Computed values

Mn4Fe2PtNi3 (#99); PET-OMat-S (machine-learned potential); bulk modulus K 178 GPa
Ti2HgCl4 (#12); vdW-DF-cx; bulk modulus K 30 GPa
La4Zn3Ga (#166); DFT (PBEsol); bulk modulus K 54 GPa
Ta4W5Mo (P4/mmm); EAM (force field); bulk modulus K 251 GPa
ordered Mg0.25Hg0.25Zn0.5Se0.75S0.25 (#8); DFT (PBEsol); bulk modulus K 58 GPa
BeHg3S4 (#121); DFT (PBEsol); bulk modulus K 68 GPa
BaSeS (Cc); DFT (PBEsol); bulk modulus K 38 GPa
Cs4MgAs2 (#166); HSE06 hybrid DFT; bulk modulus K 11 GPa
Mg3La3IrPd2 (#189); PET-OMat-S (machine-learned potential); bulk modulus K 63 GPa
Au7In2Ga2 (C2/m); DFT (PBEsol); bulk modulus K 102 GPa
Fr3Cu2AgSb2 (C2/m); N12; bulk modulus K 15 GPa
Ir2Rh7 (#162); DFT (PBEsol); bulk modulus K 317 GPa
Au2Ag3 (#166); PET-MAD-S 1.6 (machine-learned potential); bulk modulus K 106 GPa
ordered Mg0.2Zn0.8Se0.8Te0.1S0.1 (#5); PET-OMAD-S (machine-learned potential); bulk modulus K 58 GPa
Au2CuIn (#139); PET-OMAD-S (machine-learned potential); bulk modulus K 123 GPa
Rh6SnPb (#65); PET-MAD-S 1.6 (machine-learned potential); bulk modulus K 192 GPa
Sr3TiAl2O9 (#164); MACE-MPA-0 (machine-learned potential); bulk modulus K 157 GPa
Mg4Zn3O7 (#139); SevenNet-0+D3(BJ) (machine-learned potential); bulk modulus K 161 GPa
InAl6N7 (#44); DFT (PBEsol); bulk modulus K 189 GPa
Ca4Cu2SO5 (#12); MACE-MPA-0 (machine-learned potential); bulk modulus K 82 GPa
LaSc3Co4Ge2Si2 (#107); r2SCAN meta-GGA; bulk modulus K 80 GPa
Cu2Pt2NiAl5 (#38); r2SCAN meta-GGA; bulk modulus K 165 GPa
PbSn5SeS5 (#1); PET-MAD-S 1.6 (machine-learned potential); bulk modulus K 27 GPa
ordered InAlTe2.5S0.5 (#8); MACE-MPA-0+D3(BJ) (machine-learned potential); bulk modulus K 29 GPa